Calculated properties

Sn$_4$S$_3$SeTe$_4$ in No. 156; HSE06; computed E$_g$ 0.00 eV
CoNi$_2$ in No. 12; PBEsol; density of states N(E) averaged over approximately E$_F$ ± 0.2 eV 1.068 states/eV per atom; spin polarization near E$_F$ -71.00 %; maximum spin magnetic moment on a single atom 1.660 Bohr magnetons
CoWAs2 in P63/mmc; r2SCAN; formation enthalpy -0.10 eV atom⁻¹
Zn$_7$S$_3$Se$_4$ in No. 44, (001)-plane biaxial strain: -1%; PBEsol; electron effective mass m* 0.12 m_e